First-principles data

PBE+D3(BJ) predicts that monoclinic BiSbGa₂Te₆ (Pm, #6) has a mean spacing of the layers of 10.78 Å.
PBE+D3(BJ) predicts that monoclinic SnTiSe₄ (P2₁/m, #11) has a mean spacing of the layers of 5.924 Å.
r2SCAN+D3(BJ) predicts that monoclinic W₂NbS₆ (Cm, #8) has a mean spacing of the layers of 6.053 Å.
PBE+D3(BJ) gives monoclinic Sn₂NbS₄Se₂ (Cm, #8) a mean spacing of the layers of 5.804 Å.